Hf2IrSi2 in C2/m, Al substituting for Si, 1 in 12 by SOGGA -> density of electronic states g(E) within roughly 0.4 eV on either side of the Fermi level 0.354 states/eV per atom
M-yttrium niobate, K incorporated on the Y sublattice (K_Y), 1 in every 4 substituted by r²SCAN -> cell parameter a 7.111 Å, unit cell dimension b 11.18 Å, unit cell dimension c 5.091 Å, average distance from the dopant site to its 8 nearest neighbors 2.601 Å, relative change in volume per atom 4.490 %
Cr₂TeO₆, (001)-oriented slab, thickness of about 9 Å, with substitution of the outermost O by S by LDA -> ionisation energy 5.53 eV
Sc₃GaN in Pm-3m, neutral Ga on the N site (Ga_N), supercell size: 35 atoms, reference: pure elements by PBEsol -> formation energy E_f 7.99 eV
MgCdSe2 in R-3m by r²SCAN -> cell parameter a 3.950 Å, unit cell dimension c 19.35 Å, density 5.614 g/cm^3, mean nearest-neighbour distance 2.773 Å, shortest interatomic distance 2.753 Å
Au₂SnBi(001) surface in Pmmn, 7.8 Å thick film by r²SCAN -> mean nearest-neighbour distance 2.810 Å, geometric slab thickness excluding atomic radii 6.295 Å, shortest interatomic distance 2.772 Å
Ta₃TiMn₈Al₄ in Pm-3m by SevenNet-0 (machine-learned potential) -> bulk elastic modulus 205 GPa
Nb₆AgHg₃ in Amm2 by PBEsol -> density of electronic states g(E) within roughly 0.4 eV on either side of the Fermi level 0.612 states/eV per atom, Voigt–Reuss–Hill shear modulus 49.03 GPa, Young's modulus (Voigt–Reuss–Hill average) 131.9 GPa, highest Γ-point phonon frequency of the simulation cell 241.4 cm^-1, enthalpy of mixing ΔH_mix from the I4/mmm end members Nb₃Ag₂ and Nb₃Hg₂ -11.25 meV/atom, VRH Poisson's ratio 0.345
Y8TeSeS8 in P-1 by MACE-MPA-0 (machine-learned potential) -> average volume per atom 25.3 Å³ per atom
P2WO8 in P-3m1 by r2SCAN+rVV10 -> average electron effective mass 0.68 m_0
K₂HfH₆(10-10) surface in P-62m, 16.3 Å thick film by HSE06 -> geometric slab thickness excluding atomic radii 14.36 Å, shortest interatomic distance 1.939 Å
ordered Hf₁.₅Zr₀.₅NbN₃ in P-6m2, neutral Nb on the Hf site (Nb_Hf) (site 2 of 2), periodic cell with 48 atoms by r²SCAN -> density of electronic states g(E) within roughly 0.4 eV on either side of the Fermi level 0.356 states/eV per atom
La₄Rh in I4₁/amd, neutral La on the Rh site (La_Rh), periodic cell with 30 atoms by r²SCAN -> average displacement of first-nearest-neighbor atoms away from the defect site 0.209 Å, maximum atomic displacement in the host lattice 0.238 Å
CsTiTe₂(001) surface in C2/c, 11.8 Å thick film by BEEF-vdW -> conduction band minimum below the vacuum level 4.12 eV
YSc₅S₆(010) surface in C2/m, 16.5 Å thick film by PBEsol -> surface energy per unit area 1.12 J/m2
Lu₄Sc₂Zn₅Si in Cm by MACE-MPA-0 (machine-learned potential) -> Voigt–Reuss–Hill shear modulus 33.20 GPa, Young's modulus (Voigt–Reuss–Hill average) 85.32 GPa, highest Γ-point phonon frequency of the simulation cell 236.7 cm^-1, enthalpy of mixing ΔH_mix from the Cmmm end members Sc₆Zn₅Si and Lu₆Zn₅Si 5.432 meV/atom, VRH Poisson's ratio 0.285, longitudinal acoustic velocity (polycrystalline average) 3.741 km/s
Li2RaGeSe4 in I-42m by LAK -> average electron effective mass 0.42 m_0
Mg₁₄YMn in P-6m2, neutral Y on the Mg site (Y_Mg) (next to 10 Mg, 1 Mn and 1 Y), periodic cell with 32 atoms by HSE06 -> density of electronic states g(E) within roughly 0.4 eV on either side of the Fermi level 0.423 states/eV per atom, spin polarization P close to the Fermi level -3.95 %, total spin magnetic moment of the cell 9.117 μ_B, largest atomic spin magnetic moment 4.611 μ_B
GeSSe in P2₁/c, 2D form, 1 monolayer by rev-vdW-DF2 -> conduction band minimum below the vacuum level 4.13 eV
Y5Cu4Al in P4/mmm, (110) surface, 4.9 Å film by PBEsol -> surface energy per unit area 1.19 J/m2
Mn₂ZnC in P6₃/mmc, N incorporated on the C sublattice (N_C), 25% N doping by optB86b-vdW -> density of electronic states g(E) within roughly 0.4 eV on either side of the Fermi level 0.667 states/eV per atom, spin polarization P close to the Fermi level -3.05 %, total spin magnetic moment of the cell 14.82 μ_B, largest atomic spin magnetic moment 1.967 μ_B
CsKPdH₄(100) surface in I-4m2, 9.1 Å thick film by r²SCAN -> surface energy per unit area 0.16 J/m2
Nb₂RhAl₃ in P6₃/mmc, neutral Nb vacancy (V_Nb), periodic cell with 36 atoms by PBEsol -> density of electronic states g(E) within roughly 0.4 eV on either side of the Fermi level 0.601 states/eV per atom
ordered Hg₀.₅Zn₀.₅S in P-4m2, Ga incorporated on the Hg sublattice (Ga_Hg), 1 in every 8 substituted by HSE06 -> computed largest spacing between adjacent energy levels near the Fermi level 1.528 eV, computed highest occupied to lowest unoccupied eigenvalue gap 0.000 eV